Simulation summary

Formula  Method  Remark  Result
amorphous As0.05Te0.9S0.05  r²SCAN+rVV10  a learned potential made the glass  ρ 5.586 g/cm3; elastic modulus 18.7 GPa; mean coordination number 2.29; mean bond length 2.797 angstrom; ΔE_form 0.117 eV atom⁻¹
amorphous Ba0.37Ti0.31Hf0.19Si0.13O1.63  r²SCAN+rVV10  a learned potential made the glass  ρ 5.215 g/cm3; elastic modulus 66.6 GPa; average cation coordination number 6.05; mean bond length 2.335 angstrom; ΔE_form -3.39 eV atom⁻¹
amorphous hafnium aluminum silicon oxynitride (Al/(Hf+Al+Si) = 0.25, Si/(Hf+Al+Si) = 0.2, N/(N+O) = 0.28)  r²SCAN+rVV10  a learned potential made the glass  ρ 7.076 g/cm3; elastic modulus 157 GPa; average cation coordination number 5.26; mean bond length 2.000 angstrom; ΔE_form -2.84 eV atom⁻¹
amorphous silicon aluminum magnesium boron oxynitride (Al/(Si+Al+Mg+B) = 0.15, Mg/(Si+Al+Mg+B) = 0.13, B/(Si+Al+Mg+B) = 0.11, N/(N+O) = 0.61)  r²SCAN+rVV10  a learned potential made the glass  ρ 2.798 g/cm3; elastic modulus 166 GPa; average cation coordination number 3.99; mean bond length 1.772 angstrom; ΔE_form -1.77 eV atom⁻¹
amorphous Al80Ge20 oxide  r²SCAN+rVV10  a learned potential made the glass  ρ 3.572 g/cm3; elastic modulus 143 GPa; average cation coordination number 4.65; mean bond length 1.810 angstrom; ΔE_form -2.87 eV atom⁻¹
amorphous Al51Ti38Sr11 oxide  r²SCAN+rVV10  a learned potential made the glass  ρ 3.617 g/cm3; elastic modulus 123 GPa; average cation coordination number 5.21; mean bond length 1.984 angstrom; ΔE_form -3.28 eV atom⁻¹
amorphous Si0.64Ta0.36O2.18  a learned potential  -  ρ 3.914 g/cm3; number density 63.52 atoms/nm³; average cation coordination number 4.434
amorphous Hf0.39Al0.36Ti0.25O1.82  r²SCAN+rVV10  a learned potential made the glass  ρ 6.284 g/cm3; elastic modulus 154 GPa; average cation coordination number 5.66; mean bond length 1.978 angstrom; ΔE_form -3.44 eV atom⁻¹
amorphous W0.72Ni0.13B0.15  r²SCAN  a learned potential made the glass  ρ 16.78 g/cm3; mean coordination number 12.2; mean bond length 2.718 angstrom; ΔE_form 0.199 eV atom⁻¹
amorphous Al0.76Hf0.24O1.62  r²SCAN+rVV10  a learned potential made the glass  ρ 5.030 g/cm3; elastic modulus 157 GPa; average cation coordination number 5.01; mean bond length 1.896 angstrom; ΔE_form -3.36 eV atom⁻¹
amorphous Zr0.84W0.16O2.16  r²SCAN+rVV10  a learned potential made the glass  ρ 5.706 g/cm3; elastic modulus 118 GPa; average cation coordination number 6.31; mean bond length 2.090 angstrom; ΔE_form -3.38 eV atom⁻¹
amorphous Al0.41Si0.3B0.17Sr0.12O1.59  r²SCAN+rVV10  a learned potential made the glass  ρ 2.760 g/cm3; elastic modulus 70.5 GPa; average cation coordination number 4.33; mean bond length 1.855 angstrom; ΔE_form -3.04 eV atom⁻¹
amorphous Sb0.53Se0.47  r²SCAN+rVV10  a learned potential made the glass  ρ 5.519 g/cm3; elastic modulus 22.5 GPa; mean coordination number 2.66; mean bond length 2.722 angstrom; ΔE_form -0.109 eV atom⁻¹
amorphous La0.48Ti0.31Nb0.21O1.86  r²SCAN+rVV10  a learned potential made the glass  ρ 5.411 g/cm3; elastic modulus 89.6 GPa; average cation coordination number 6.47; mean bond length 2.257 angstrom; ΔE_form -3.48 eV atom⁻¹
amorphous Sb28Ge23P14Te35  r²SCAN+rVV10  a learned potential made the glass  ρ 5.510 g/cm3; elastic modulus 30.3 GPa; mean coordination number 2.99; mean bond length 2.701 angstrom; ΔE_form 0.0769 eV atom⁻¹
amorphous Co0.55Ta0.2P0.25  r²SCAN  a learned potential made the glass  ρ 10.39 g/cm3; mean coordination number 11.6; mean bond length 2.562 angstrom; ΔE_form -0.307 eV atom⁻¹
amorphous Si0.66B0.34O1.83  r²SCAN+rVV10  a learned potential made the glass  ρ 2.078 g/cm3; elastic modulus 47.6 GPa; average cation coordination number 3.65; mean bond length 1.547 angstrom; ΔE_form -2.83 eV atom⁻¹
amorphous Sb27Ge19Se54  r²SCAN+rVV10  a learned potential made the glass  ρ 5.021 g/cm3; elastic modulus 22.0 GPa; mean coordination number 2.71; mean bond length 2.570 angstrom; ΔE_form -0.145 eV atom⁻¹
amorphous Ge0.15Te0.5S0.35  r²SCAN+rVV10  a learned potential made the glass  ρ 4.465 g/cm3; elastic modulus 18.3 GPa; mean coordination number 2.39; mean bond length 2.500 angstrom; ΔE_form -0.0536 eV atom⁻¹
amorphous In0.56Zn0.44Ox  r²SCAN+rVV10  a learned potential made the glass  ρ 6.389 g/cm3; elastic modulus 102 GPa; average cation coordination number 4.97; mean bond length 2.094 angstrom; ΔE_form -1.68 eV atom⁻¹
amorphous In0.76Sn0.14Zn0.1Ox  r²SCAN+rVV10  a learned potential made the glass  ρ 6.734 g/cm3; elastic modulus 109 GPa; average cation coordination number 5.55; mean bond length 2.136 angstrom; ΔE_form -1.76 eV atom⁻¹
amorphous Ge0.05Si0.14Se0.81  r²SCAN+rVV10  a learned potential made the glass  ρ 3.857 g/cm3; elastic modulus 12.1 GPa; mean coordination number 2.38; mean bond length 2.330 angstrom; ΔE_form -0.170 eV atom⁻¹
amorphous Ge0.22Sb0.09Te0.45Se0.24  r²SCAN+rVV10  a learned potential made the glass  ρ 5.198 g/cm3; elastic modulus 20.7 GPa; mean coordination number 2.59; mean bond length 2.623 angstrom; ΔE_form -0.0388 eV atom⁻¹
amorphous Ag0.25Ge0.09Te0.66  r²SCAN+rVV10  a learned potential made the glass  ρ 6.538 g/cm3; elastic modulus 31.3 GPa; mean coordination number 3.82; mean bond length 2.830 angstrom; ΔE_form 0.0362 eV atom⁻¹